PbHg3Te4 (Cm, #8) / rMS-RPBEl (remark: doubtful: it includes the strain energy of another functional's geometry) / total energy with respect to the Amm2-ordered phase 0.134 meV per atom
RhNiCu2Al4 (Immm) / HSE06 (remark: doubtful: it includes the strain energy of another functional's geometry) / total energy with respect to the Amm2-ordered phase 5.138 meV per atom
Ta3NbRu2 (P1, #1) / HSE06 (remark: doubtful: it includes the strain energy of another functional's geometry) / total energy with respect to the Amm2-ordered phase 2.627 meV per atom
NaLi2Ba3SbBi2 (Imm2, #44) / LDA (remark: doubtful: it includes the strain energy of another functional's geometry) / total energy with respect to the Amm2-ordered phase -0.061 meV per atom
Yb3Ag2HgGe3 (Cm, #8) / r2SCAN / total energy with respect to the Amm2-ordered phase 2.867 meV per atom
Rb2K2Zn2SiGe (Cm, #8), Cm-type order, 50% pairs of dissimilar atoms / HSE06 (remark: doubtful: it includes the strain energy of another functional's geometry) / total energy with respect to the Amm2-ordered phase 0.350 meV per atom